{"compound": "monoclinic NbSn2S6", "space_group": "C2/m, #12", "system": "2D sheet, N = 2 layers", "method": "r²SCAN+D3(BJ)", "E_vac − EF [eV]": 5.78}
{"compound": "wurtzite-stannite Cu2HgSiS4", "system": "Ti-for-Hg substitution, 1-in-4 replacement", "method": "GGA-PBEsol", "computed maximum gap around the Fermi energy [eV]": 0.643, "computed occupied-unoccupied gap [eV]": 0.000}